First-principles data

the aqueous cleavage of the Si-O bond of Si(CH2CH2CF3)(CH3)2-OSiH3 (a cluster model of a silylated oxide or low-k film) by OH⁻, 3 further explicit waters, etchant at 1 mol/L, associative path by ωB97M-V/SMD//B3LYP-D4 (remark: this method missed its lab check) → Gibbs free energy barrier at 25 °C (largest rise from the reactants or any preceding minimum) 69.7 kJ mol⁻¹, lg(k/s⁻¹) per bond from Eyring theory at 25 °C and c(etchant) = 1 mol/L 0.6, decimal logarithm of the second-order Eyring rate coefficient per bond in dm³ mol⁻¹ s⁻¹ at 25 °C and infinite dilution 0.6
amorphous oxide with a metal composition of In:Ga:Zn = 5:1:6, O atom (bonded to 3 In at 2.06 to 2.12 Å), melt-quench model no. 7, without defects by HSE06 on r²SCAN geometries (remark: such values missed their lab check; a learned potential made the glass) → ¹⁷O QCC (C_Q) 5.41 MHz